Calculated properties

N6 Tb5 Zr1 (space group C2/m) by r2SCAN → ρ 9.38 g/cm³, energy above the convex hull of competing phases -11 meV/atom, density of states at the Fermi level 0.12 per eV per atom
Ho3PON4 (space group I4/mcm) by r2SCAN+rVV10 → ρ 9.59 g/cm³, energy above the convex hull of competing phases -34 meV/atom
B1 Cl1 S1 (space group P3m1) by optB86b-vdW → ρ 2.59 g/cm³, energy above the convex hull of competing phases 28 meV/atom
Cd14SnSe16 (space group Pma2) by r2SCAN+rVV10 → ρ 5.56 g/cm³, energy above the convex hull of competing phases 14 meV/atom, energy of cohesion 2.79 eV/atom
Ag2 Hf6 Hg4 N3 (space group C2/m) by r2SCAN → ρ 13.67 g/cm³, energy above the convex hull of competing phases 52 meV/atom, energy of cohesion 4.82 eV/atom, density of states at the Fermi level 0.27 per eV per atom
Hf1 Pd1 S6 Ti2 (space group R-3) by r2SCAN → ρ 5.00 g/cm³, energy above the convex hull of competing phases 28 meV/atom, energy of cohesion 5.19 eV/atom, density of states at the Fermi level 0.22 per eV per atom
Mg3 O12 Pb1 Ti4 (space group R-3) by r2SCAN → ρ 4.65 g/cm³, energy above the convex hull of competing phases 9 meV/atom, energy of cohesion 6.10 eV/atom
Cu2CdIn2Se5 (space group Cm) by r2SCAN+rVV10 → ρ 5.73 g/cm³, energy above the convex hull of competing phases 11 meV/atom, energy of cohesion 3.39 eV/atom
Li2As7Te12 (space group Cm) by r2SCAN → ρ 5.76 g/cm³, energy of cohesion 2.53 eV/atom, density of states at the Fermi level 0.307 per eV per atom
Nb1 O5 Sb1 (space group Cc) by r2SCAN → ρ 5.93 g/cm³, energy above the convex hull of competing phases 8 meV/atom, energy of cohesion 5.48 eV/atom
La4 Rb1 S2 Sb3 (space group R3m) by r2SCAN+rVV10 → ρ 5.32 g/cm³, energy above the convex hull of competing phases 43 meV/atom, energy of cohesion 4.97 eV/atom
Lu4Te5 (space group I4/m) by r2SCAN → ρ 8.25 g/cm³, energy above the convex hull of competing phases 17 meV/atom, energy of cohesion 4.63 eV/atom, density of states at the Fermi level 0.35 per eV per atom
B1 Ni9 Y2 (space group P6/mmm) by r2SCAN → ρ 7.80 g/cm³, energy above the convex hull of competing phases 3 meV/atom, energy of cohesion 5.07 eV/atom, density of states at the Fermi level 0.66 per eV per atom
Ga1 H1 In2 O5 (space group Pmn21) by r2SCAN → ρ 6.21 g/cm³, energy above the convex hull of competing phases 35 meV/atom, energy of cohesion 4.45 eV/atom
lithium stannate (Li2SnO3) (space group C2/c) by r2SCAN → ρ 5.15 g/cm³, energy above the convex hull of competing phases -49 meV/atom, energy of cohesion 4.55 eV/atom; vs experiment: Li2SnO3 (β, C2/c): density 4.98 g/cm³ (single crystal, X-ray density, X-ray diffraction)
Cu3 P2 Y1 (space group P-3m1) by r2SCAN → ρ 6.35 g/cm³, energy above the convex hull of competing phases 54 meV/atom, energy of cohesion 4.41 eV/atom, density of states at the Fermi level 0.06 per eV per atom